{"compound": "orthorhombic Fe₃PtNi₂(100)", "space_group": "Cmmm, #65", "system": "film thickness 5.4 Å", "method": "EAM (force field)", "surface energy [J/m2]": 2.10}
{"compound": "tetragonal Cu₂Al(001)", "space_group": "I4₁/amd, #141", "system": "film thickness 5.6 Å", "method": "EAM (force field)", "surface energy [J/m2]": 1.36}
{"compound": "monoclinic InAuNiSn(010)", "space_group": "C2/m, #12", "system": "film thickness 8.3 Å", "method": "MACE-MPA-0 (machine-learned potential)", "surface energy [J/m2]": 0.78}
{"compound": "orthorhombic ZrCuGe(001)", "space_group": "Pnma, #62", "system": "film thickness 14.6 Å", "method": "LDA", "remark": "doubtful: it includes the strain energy of another functional's geometry", "surface energy [J/m2]": 2.43}
{"compound": "orthorhombic Pt₂PdB(110)", "space_group": "Cmcm, #63", "system": "film thickness 9.7 Å", "method": "r2SCAN", "surface energy [J/m2]": 1.73}
{"compound": "V4AuAlC2", "space_group": "P-6m2", "system": "(11-20) surface, 5.8 Å film", "method": "r2SCAN", "surface energy [J/m2]": 2.78}
{"compound": "NbWSi2C4", "space_group": "P3m1", "system": "(11-20) surface, 7.8 Å film", "method": "r2SCAN+SOC", "remark": "doubtful: it includes the strain energy of another functional's geometry", "surface energy [J/m2]": 1.94}
{"compound": "tetragonal WRh(110)", "space_group": "P4/mmm, #123", "system": "film thickness 9.7 Å", "method": "SevenNet-l3i5 (machine-learned potential)", "surface energy [J/m2]": 2.59}
{"compound": "monoclinic SrCaAg(001)", "space_group": "C2/m, #12", "system": "film thickness 7.2 Å", "method": "r2SCAN", "surface energy [J/m2]": 0.56}
{"compound": "tetragonal Ti₈Si(100)", "space_group": "I4/mmm, #139", "system": "film thickness 4.3 Å", "method": "N12", "remark": "doubtful: it includes the strain energy of another functional's geometry", "surface energy [J/m2]": 2.23}
{"compound": "Cd2Zn3S2Se3", "space_group": "Imm2", "system": "(100) surface, 6.0 Å film", "method": "PBEsol", "surface energy [J/m2]": 0.43}
{"compound": "BaTiH4", "space_group": "R-3m", "system": "(11-20) surface, 5.2 Å film", "method": "PBEsol", "surface energy [J/m2]": 0.21}
{"compound": "NbWPd2Si2", "space_group": "P21/m", "system": "(010) surface, 7.4 Å film", "method": "SevenNet-0 (machine-learned potential)", "surface energy [J/m2]": 1.69}
{"compound": "InGeGaTe3", "space_group": "P3m1", "system": "(11-20) surface, 8.4 Å film", "method": "MS1", "remark": "doubtful: it includes the strain energy of another functional's geometry", "surface energy [J/m2]": 0.18}
{"compound": "rhombohedral Co₂NiAl₄(112̄0)", "space_group": "R3m, #160", "system": "film thickness 5.4 Å", "method": "PBEsol", "surface energy [J/m2]": 1.87}
{"compound": "orthorhombic ordered Hg₀.₅Zn₀.₅S(010)", "space_group": "Pmc2₁, #26", "system": "film thickness 6.9 Å", "method": "PBEsol", "surface energy [J/m2]": 0.25}
{"compound": "tetragonal ordered PbSe₀.₈Te₀.₂(110)", "space_group": "I4/mmm, #139", "system": "film thickness 12.4 Å", "method": "BEEF-vdW", "remark": "doubtful: it includes the strain energy of another functional's geometry", "surface energy [J/m2]": 0.18}
{"compound": "orthorhombic Y₃Co(100)", "space_group": "Pnma, #62", "system": "film thickness 6.9 Å", "method": "MS1", "remark": "doubtful: it includes the strain energy of another functional's geometry", "surface energy [J/m2]": 1.10}
{"compound": "cubic MgLaAgIn(110)", "space_group": "F4̄3m, #216", "system": "film thickness 10.3 Å", "method": "PBEsol", "surface energy [J/m2]": 0.91}
{"compound": "RhAgTe4", "space_group": "P2/m", "system": "(100) surface, 20.5 Å film", "method": "PBEsol", "surface energy [J/m2]": 0.34}
{"compound": "Rb2K2BeAs2", "space_group": "R-3m", "system": "(11-20) surface, 11.4 Å film", "method": "r2SCAN", "surface energy [J/m2]": 0.31}
{"compound": "LaGa3", "space_group": "C2/m", "system": "(001) surface, 13.9 Å film", "method": "r2SCAN", "surface energy [J/m2]": 1.01}
{"compound": "cubic Ta₂WMn(110)", "space_group": "Fm3̄m, #225", "system": "film thickness 11.1 Å", "method": "LDA", "remark": "doubtful: it includes the strain energy of another functional's geometry", "surface energy [J/m2]": 3.49}
{"compound": "TiW", "space_group": "Cmme", "system": "(110) surface, 3.9 Å film", "method": "BEEF-vdW", "remark": "doubtful: it includes the strain energy of another functional's geometry", "surface energy [J/m2]": 2.77}